| Formula | System | Functional | Remark | Result |
|---|---|---|---|---|
| a-Al₂O₃ with a surface OH coverage of 7.2 per nm² | reaction [C2H5O]* + MoO2Cl2 → Cl* + [C2H5O]MoO2Cl at a full inhibitor layer of ethanol (bound by EtOH + OH* → C2H5O* + H2O; 5.4 per nm²), lateral cell area: 1.11 nm² | r²SCAN+rVV10 | not checked against measurements; one patch of a glass that a learned potential made; the separated products may be too high; the slab has a lower form | overall reaction energy, separated reactants to separated products -0.08 eV |
| the reaction Rh(CH2CHCH2)2* + O* → Rh(CH2CHCH2)* + CH2CHCH2O* on Rh(111) | - | rev-vdW-DF2 | this method puts whole depositions too far uphill | energy change of the surface reaction, each species adsorbed on its own 0.54 eV |
| Si(100)-(2×1), with one H on each dimer atom, carrying the product of Mo(CO)6 → Mo(CO)5* + CO | reaction Mo(CO)5* + H2 → Mo(CO)4(H2)* + CO, lateral cell area: 1.18 nm² | r²SCAN+rVV10 | not checked against measurements | reaction energy before product desorption, relative to the separated reactants 1.00 eV; overall reaction energy, separated reactants to separated products 1.11 eV; desorption energy of the gaseous by-product 0.11 eV |
| the reaction BH3* + I* → BH2* + HI* on Mo(111) | - | rev-vdW-DF2 | not checked against measurements | energy change of the surface reaction, each species adsorbed on its own 2.19 eV |
| clean W(110) | reaction [C5H7O2]* + Mo(cht)(CO)3 → [C5H7O2]Mo(cht)(CO)2* + CO (Mo(cht)(CO)3 = tricarbonyl(cycloheptatriene)molybdenum) at a full inhibitor layer of acetylacetone (enol) (bound by Hacac → C5H7O2* + ½ H2; 2.7 per nm²), lateral cell area: 1.48 nm² | rev-vdW-DF2//r²SCAN+rVV10 | not checked against measurements | overall reaction energy, separated reactants to separated products 2.24 eV |
| the reaction SiH2Br* → SiHBr* + H* on Si-terminated C49-TiSi2(021) (axes a < c < b) | - | RPBE//rev-vdW-DF2 | not checked against measurements | energy change of the surface reaction, each species adsorbed on its own -0.21 eV |
| the reaction CH3C(C)CH3* → CH3C(C)CH2* + H* on Ru(10-11) | - | rev-vdW-DF2 | not checked against measurements | energy change of the surface reaction, each species adsorbed on its own -0.50 eV |
| Al(N(CH₃)₂)(Me-amd)* → Al(Me-amd)* + N(CH₃)₂* on the Al/Ir-terminated IrAl(110) surface | Me-amd: N,N'-dimethylacetamidinate | optB88-vdW//rev-vdW-DF2 | this method puts whole depositions too far uphill | energy change of the surface reaction, each species adsorbed on its own 0.51 eV |
| cyclo[C(CCH₂)CCCHCH]* → CH₂CC(C)CHCHC* on the Ni/Si-terminated (111) surface of NiSi | - | r²SCAN+rVV10//rev-vdW-DF2 | not checked against measurements | energy change of the surface reaction, each species adsorbed on its own 1.13 eV |
| glassy phosphosilicate network of composition Si₃₂P₄O₇₄ with 0.125 P atoms per Si | reaction Si-O + H2 → Si-H + H-O of one molecule with one Si-O bond, average of 3 typical bonds | r²SCAN on r²SCAN+rVV10 geometries | the same calculation in r2SCAN+rVV10 missed its lab check on reaction energies; the glass is a bond-switching model | reaction energy ΔE referenced to the isolated molecule and the bare glass, negative if favorable 1.42 eV |
| a-SiO₂ with a surface OH coverage of 4.1 per nm² | reaction MoF6 → MoF5* + F* at a full inhibitor layer of acetylacetone (enol) (bound by Hacac → C5H7O2* + H*; 0.7 per nm²), lateral cell area: 1.45 nm² | r²SCAN+rVV10 | not checked against measurements; a product has no bond to the surface, and might desorb; one patch of a glass that a learned potential made; the slab has a lower form | reaction energy before product desorption, relative to the separated reactants -1.21 eV |
| CNH(a) → NH(a) + C(a), TiN(100), N/Ti termination | - | optB88-vdW//rev-vdW-DF2 | not checked against measurements | energy change of the surface reaction, each species adsorbed on its own 0.89 eV |
| hydrogenated amorphous silicon carbonitride (SiCN:H) with 39% H (modelled as Si36N22C28H54) | reaction Si-CH3 + HF → Si-F + CH4 of one molecule with one Si-CH3 bond, at one 1.86 Å bond picked for a low transition state, with the attacked Si bonded to 2 N and 2 C, and the leaving C to 3 H and 1 Si at angles of 110°, 111° and 112° to the bond | PBE0-D3(BJ) on r²SCAN+rVV10 geometries | the same calculation in r2SCAN+rVV10 missed its lab check on reaction energies; the glass is a bond-switching model | reaction energy ΔE (from the isolated molecule and bare glass, byproduct released as gas, negative if favorable) -1.38 eV |
| reaction Ni(iPr-amd)* → Ni(CH3CH(CH3)NC(CH2)NCH(CH3)CH3)* + H* on Si-terminated NiSi2(111) | iPr-amd: N,N'-diisopropylacetamidinate | rev-vdW-DF2 | this method puts whole depositions too far uphill | energy change of the surface reaction, each species adsorbed on its own 0.78 eV |
| Rh(CO)₂* fragmentation step giving Rh(CO)* + CO* on a RhAl(110) slab with an Al/Rh mixed termination | - | r²SCAN+rVV10//rev-vdW-DF2 | this method puts whole depositions too far uphill | energy change of the surface reaction, each species adsorbed on its own 0.34 eV |
| otherwise clean Si(001)-2×1, with one As atom just under the site | reaction Cl* + H* → HCl(g) (recombinative desorption) at neighbouring atoms of two dimers in one row (Si-Cl and Si-H), 2.36 nm² cell | RPBE//r²SCAN+rVV10 | not checked against measurements | ΔE_rxn (separated products) 2.28 eV |
| reaction Mo(NH2)(Cp)* → Mo(Cp)* + NH2* on Mo/N-terminated β-Mo2N(001) | - | rev-vdW-DF2 | this method puts whole depositions too far uphill | energy change of the surface reaction, each species adsorbed on its own 0.51 eV |
| amorphous WO₃, OH coverage 4.1 nm⁻² (native WOx model) | reaction Ru(cymene)(chd) → C16H21Ru* + H* (by C-H scission; Ru(cymene)(chd) = (1,3-cyclohexadiene)(p-cymene)ruthenium), lateral cell area: 1.46 nm² | optB88-vdW//r²SCAN+rVV10 | not checked against measurements; one patch of a glass that a learned potential made | reaction energy before product desorption, relative to the separated reactants -0.24 eV |
| the reaction Ir(MeCp)(cod)* + H* → Ir(cod)* + MeCpH* on Ir(211) | MeCpH: 1-methylcyclopentadiene, cod: 1,5-cyclooctadiene | RPBE//rev-vdW-DF2 | this method puts whole depositions too far uphill | energy change of the surface reaction, each species adsorbed on its own -1.88 eV |
| hydrogenated amorphous SiC with 42 atomic percent hydrogen (simulated as Si₄₀C₄₄H₆₀) | reaction Si-CH3 + HF → Si-F + CH4 of one molecule with one Si-CH3 bond, one representative bond, d(Si–C) = 1.88 Å, attacked Si bound to 1 H + 3 C, leaving C to 3 H + 1 Si, angles to the bond at C = 109°, 111°, 115° | rev-vdW-DF2 on r²SCAN+rVV10 geometries | the same calculation in r2SCAN+rVV10 missed its lab check on reaction energies; the glass is a bond-switching model | reaction energy ΔE (from the isolated molecule and bare glass, byproduct released as gas, negative if favorable) -1.60 eV |